First-principles data

formula; symmetry; method; result
Ba2Ag8Se7; Pmn21; r2SCAN meta-GGA; "mean atoms-in-molecules (AIM) basin volume for Ag 20.5 Å³; mean atoms-in-molecules (AIM) basin volume for Ba 27.0 Å³; mean atoms-in-molecules (AIM) basin volume for Se 28.9 Å³"
AuRb2IBr6; P2_1/c; r2SCAN+rVV10; "mean atoms-in-molecules (AIM) basin volume for Rb 29.1 Å³; mean atoms-in-molecules (AIM) basin volume for Au 22.8 Å³; mean atoms-in-molecules (AIM) basin volume for I 43.2 Å³; mean atoms-in-molecules (AIM) basin volume for Br 37.9 Å³"
Sr5As3H; P6_3/mcm; r2SCAN+rVV10; "mean atoms-in-molecules (AIM) basin volume for Sr 20.4 Å³; mean atoms-in-molecules (AIM) basin volume for As 42.1 Å³; mean atoms-in-molecules (AIM) basin volume for H 15.5 Å³"
HgBHS; R3m; r2SCAN+rVV10; "mean atoms-in-molecules (AIM) basin volume for Hg 28.2 Å³; mean atoms-in-molecules (AIM) basin volume for B 3.6 Å³; mean atoms-in-molecules (AIM) basin volume for H 9.5 Å³; mean atoms-in-molecules (AIM) basin volume for S 22.1 Å³"
Ba4Cu; Pm-3m; r2SCAN meta-GGA; "mean atoms-in-molecules (AIM) basin volume for Ba 57.8 Å³; mean atoms-in-molecules (AIM) basin volume for Cu 46.7 Å³"
MnGeF4; Pmn21; r2SCAN+U; "mean atoms-in-molecules (AIM) basin volume for Mn 11.9 Å³; mean atoms-in-molecules (AIM) basin volume for Ge 17.8 Å³; mean atoms-in-molecules (AIM) basin volume for F 14.8 Å³"
C6H15ClN2O; P2_1; r2SCAN+rVV10; "mean atoms-in-molecules (AIM) basin volume for C 7.8 Å³; mean atoms-in-molecules (AIM) basin volume for H 5.6 Å³; mean atoms-in-molecules (AIM) basin volume for O 16.5 Å³; mean atoms-in-molecules (AIM) basin volume for N 14.4 Å³; mean atoms-in-molecules (AIM) basin volume for Cl 32.6 Å³"
Mn8O10Cl3; P1; r2SCAN+U; "mean atoms-in-molecules (AIM) basin volume for Mn 9.0 Å³; mean atoms-in-molecules (AIM) basin volume for O 12.8 Å³; mean atoms-in-molecules (AIM) basin volume for Cl 27.7 Å³"
La10Ga5Br4; I4/mcm; r2SCAN+rVV10; "mean atoms-in-molecules (AIM) basin volume for La 26.6 Å³; mean atoms-in-molecules (AIM) basin volume for Ga 31.1 Å³; mean atoms-in-molecules (AIM) basin volume for Br 30.3 Å³"
In2Ag3La; Cmmm; r2SCAN meta-GGA; "mean atoms-in-molecules (AIM) basin volume for La 24.9 Å³; mean atoms-in-molecules (AIM) basin volume for Ag 21.2 Å³; mean atoms-in-molecules (AIM) basin volume for In 23.7 Å³"
Sn3AuPd5; P6_3/mcm; r2SCAN meta-GGA; "mean atoms-in-molecules (AIM) basin volume for Pd 17.2 Å³; mean atoms-in-molecules (AIM) basin volume for Au 18.2 Å³; mean atoms-in-molecules (AIM) basin volume for Sn 16.8 Å³"
CoAgCa2N2; Pmmm; r2SCAN meta-GGA; "mean atoms-in-molecules (AIM) basin volume for Ag 21.9 Å³; mean atoms-in-molecules (AIM) basin volume for Ca 13.0 Å³; mean atoms-in-molecules (AIM) basin volume for Co 19.0 Å³; mean atoms-in-molecules (AIM) basin volume for N 14.9 Å³"